Q: What does DFT (LDA) give for Mg_{Nb} in cubic NbO (niobium monoxide) (Pm-3m, #221) (site fraction 1/12)?
A: The density of states within about 0.4 eV of the Fermi energy is 0.395 states/eV per atom.

Task: estimate the HISS result for Cd substituting for Sn (site 1 of 3) in Ba2Pt3AgSn4 (P-4m2) (1 in 16).
Answer: density of states within about 0.4 eV of the Fermi energy 0.406 states/eV per atom

Task: estimate the DFT-HSE06 result for trigonal SnTe2 (tin ditelluride) (P-3m1, #164) (remark: doubtful).
Answer: density of states within about 0.4 eV of the Fermi energy 0.511 states/eV per atom

Task: estimate the HSEsol result for Ag substituting for In in Pd4In3 (R-3) (1 in 12).
Answer: density of states within about 0.4 eV of the Fermi energy 0.308 states/eV per atom

Task: estimate the DFT-r2SCAN result for U3Fe2PtGa3 (P3) (remark: doubtful).
Answer: density of states within about 0.4 eV of the Fermi energy 1.105 states/eV per atom, electron spin polarization in an energy window around E_F 46.92 % and highest spin moment of any atom 2.091 μ_B

Task: estimate the TM result for monoclinic LaScPd10Ge4 (C2/m, #12).
Answer: density of states within about 0.4 eV of the Fermi energy 0.469 states/eV per atom

Task: estimate the DFT (LDA) result for Sc4AgZn2In (R-3m).
Answer: density of states within about 0.4 eV of the Fermi energy 0.922 states/eV per atom

Q: What does r2SCAN+SOC give for Cr_{Nb} in Nb2AlC MAX phase (P6_3/mmc, #194) (site fraction 1/16)?
A: The density of states within about 0.4 eV of the Fermi energy is 0.388 states/eV per atom.

Task: estimate the DFT-PBEsol result for N_{i}[0] in cubic MgHfPtZn (F-43m, #216) (supercell size: 32 atoms).
Answer: density of states within about 0.4 eV of the Fermi energy 0.354 states/eV per atom

Q: What does HSE06+D3(BJ) give for trigonal ordered PdSe1.75S0.25 (P3m1, #156)?
A: The density of states within about 0.4 eV of the Fermi energy is 0.284 states/eV per atom.

Q: What does r2SCAN-L give for tetragonal TiCoAl5 (P4/mmm, #123)?
A: The density of states within about 0.4 eV of the Fermi energy is 0.408 states/eV per atom.

Q: What does DFT-r2SCAN give for Sn_{In} (site 1 of 4) in tetragonal ordered MgIn4.5Ga0.5 (P4/mmm, #123) (Sn doping level: 5.56%)?
A: The density of states within about 0.4 eV of the Fermi energy is 0.406 states/eV per atom.